r2SCAN gives Au-197 Moessbauer spectrometry of Au1 O1 Sb1 Sc4 in Cmcm an Au Mössbauer ΔEQ of 0.89 mm/s, an electric field gradient Vzz at Au of 8.40 ×10²¹ V/m² and an electric field gradient asymmetry η at the gold nucleus of 0.13.

r2SCAN with spin–orbit coupling gives Mn1 Ni3 in Pmmn a μ_orb of Mn (spins ∥ c) of 0.015 μ_B and a Mn orbital magnetic moment (spin quantization axis along a) of 0.014 μ_B.

r2SCAN with spin–orbit coupling gives Ni2 S2 Tl1 in I4/mmm a MAE density of 2.34 MJ/m³ and a magnetic anisotropy energy (MAE) of 0.67 meV per magnetic atom.

HSE06 with spin–orbit coupling gives n-type conduction in Ca1 Cu1 F1 Te1 in P4/nmm a Seebeck coefficient at 900 K and a carrier concentration of 1e+18 cm⁻³ of -782 μV/K, a Seebeck coefficient at 900 K and a carrier concentration of 1e+19 cm⁻³ of -584 μV/K, a Seebeck coefficient at 900 K and a carrier concentration of 1e+20 cm⁻³ of -387 μV/K and a Seebeck coefficient at 900 K and a carrier concentration of 1e+21 cm⁻³ of -202 μV/K.

r2SCAN with HSE06 band edges predicts that Cd_i in ordered Cd0.25Zn0.75O in Pmn2_1 (in the growth regime where the defect forms most readily) (remark: further charges may be stable) has an E_form (EF at midgap) of 0.66 eV.

r2SCAN with spin–orbit coupling gives Ni9Ga2Te in P4/mmm a MAE density of 0.080 MJ/m³ and a magnetic anisotropy energy (MAE) of 0.0087 meV per magnetic atom.

r2SCAN gives BaPt6B2 in P6/mmm an electric field gradient Vzz at B of -0.18 ×10²¹ V/m², a magnitude of e²qQ/h at the B site of 0.178 MHz and a highest pure quadrupole resonance frequency of boron of 0.089 MHz.

r2SCAN gives CaGeS2 in Pmc21 a single-axis rms displacement u_rms (Ca, 0 K) of 0.055 Å, a single-axis rms displacement u_rms (Ge, 0 K) of 0.046 Å and a single-axis rms displacement u_rms (S, 0 K) of 0.054 Å.

r2SCAN predicts that Co1 Se3 Y4 in P2/c has a mean spins by Hirshfeld partitioning (Co) of 0.56 μB.

r2SCAN predicts that the 193Ir Mössbauer spectrum of CaPdIrO6 in P-31c has an Ir Mössbauer ΔEQ of 1.43 mm/s, an electric field gradient Vzz at Ir of 9.29 ×10²¹ V/m² and an electric field gradient asymmetry η at the iridium nucleus of 0.00.

r2SCAN gives Au2 Ba1 Ni3 in P6/mmm an electric field gradient Vzz at Ni of -2.54 ×10²¹ V/m² and an electric field gradient asymmetry η at the nickel nucleus of 0.21.

r2SCAN+rVV10 gives the cubic YB6 (110)/orthorhombic Sr2In2O5 (100) interface (remark: this method failed a lab check: work of separation) a work of separation of 1.85 J/m^2.

r2SCAN+rVV10 predicts that the hexagonal InGaO3 (0001)/orthorhombic Si2N2O (100) interface has a work of separation of 2.64 J/m^2 and a dipole potential step across the interface of 0.55 eV.

GW (G₀W₀@HSE06) gives Ag1 As1 In2 Te2 in I-4m2 a theoretical direct gap Eg^dir of 0.74 eV.

r2SCAN with spin–orbit coupling predicts that Bi1 Sb1 Sc2 Ti2 in I4mm has a MAE density of 0.16 MJ/m³ and a magnetic anisotropy energy (MAE) of 0.067 meV per magnetic atom.

r2SCAN with spin–orbit coupling predicts that Fe2 Hf1 Pd9 in P4/mmm has a Fe orbital magnetic moment (spin quantization axis along a) of 0.069 μ_B.

r2SCAN with spin–orbit coupling gives Pd9 Sc2 V1 in P4/mmm a μ_orb of V (spins ∥ c) of 0.007 μ_B and a V orbital magnetic moment (spin quantization axis along a) of 0.014 μ_B.

r2SCAN with HSE06 band edges predicts that K_i in monoclinic hafnium oxide in P2_1/c (in the growth regime where the defect forms most readily) (remark: further charges may be stable) has an E_form (EF at midgap) of 4.47 eV.

HSE06 with spin–orbit coupling predicts that valence-band holes in ilmenite-type calcium stannate has a Seebeck coefficient at 300 K and a carrier concentration of 1e+18 cm⁻³ of 838 μV/K, a Seebeck coefficient at 300 K and a carrier concentration of 1e+19 cm⁻³ of 640 μV/K, a Seebeck coefficient at 300 K and a carrier concentration of 1e+20 cm⁻³ of 442 μV/K and a Seebeck coefficient at 300 K and a carrier concentration of 1e+21 cm⁻³ of 246 μV/K.

r2SCAN+rVV10 predicts that Fd-3m Ge(110) on Fd-3m Si(110), fit 3 has a potential energy step across the interfacial dipole layer of -0.08 eV.

r2SCAN with spin–orbit coupling gives Fe2ZrGa in Pmma a μ_orb of Zr (spins ∥ c) of -0.012 μ_B, a μ_orb of Ga (spins ∥ c) of 0.000 μ_B, a Zr orbital magnetic moment (spin quantization axis along a) of -0.011 μ_B and a Ga orbital magnetic moment (spin quantization axis along a) of -0.003 μ_B.

r2SCAN with HSE06 band edges gives Hf3 Lu4 O12 in P-1 a p-type doping limit above the VBM of 1.88 eV and an n-type Fermi-level limit below the conduction band edge of 1.28 eV.

r2SCAN with spin–orbit coupling gives C2 Cr3 Ga2 Ta1 in P3m1 a MAE density of -1.13 MJ/m³ and a magnetic anisotropy energy (MAE) of -0.24 meV per magnetic atom.

r2SCAN predicts that the 197Au Mössbauer spectrum of Ca2Pd2Au in C2/c has an Au Mössbauer ΔEQ of -2.13 mm/s, an electric field gradient Vzz at Au of -20.0 ×10²¹ V/m² and an electric field gradient asymmetry η at the gold nucleus of 0.08.

r2SCAN with spin–orbit coupling gives Cr3Co2N in P4132 a MAE density of 0.23 MJ/m³, a magnetic anisotropy energy (MAE) of 0.019 meV per magnetic atom, a μ₀H_a of 0.63 T, a magnetic hardness parameter of 0.59 and a theoretical maximum energy product of 170 kJ/m³.

r2SCAN+rVV10 shifted to the HSE06 gap predicts that Cl8 H2 Rb1 Ru1 in P-1 has a coefficient of direct absorption for 589 nm light of 12 per μm.

r2SCAN with spin–orbit coupling gives Cr3 Fe1 Rh12 in P4/mmm a μ_orb of Fe (spins ∥ c) of 0.059 μ_B and a Fe orbital magnetic moment (spin quantization axis along a) of 0.063 μ_B.

r2SCAN gives Ba1 Ir1 Si2 in R-3m an electric field gradient Vzz at Ir of 25.0 ×10²¹ V/m² and an electric field gradient asymmetry η at the iridium nucleus of 0.00.

r2SCAN+rVV10 shifted to the HSE06 gap predicts that Pb1 Rb2 Se4 Sn2 in C2/m has a coefficient of direct absorption for 589 nm light of 19 per μm and a limiting efficiency of a 0.5-micrometre-thick solar cell based on the direct absorption spectrum of 29.0 %.

r2SCAN gives beta-mercuric chromate an electron polaron effective mass of 4.5 m0.

r2SCAN predicts that Co2 Ga1 Nb2 in P4/mbm has an energy by which the best altermagnetic configuration is favored over the best non-altermagnetic one of 2.9 meV per magnetic atom.

r2SCAN gives As1 Au1 Zr4 in P4/mcc a magnitude of e²qQ/h at the Au site of 154 MHz and a highest pure quadrupole resonance frequency of gold of 76.9 MHz.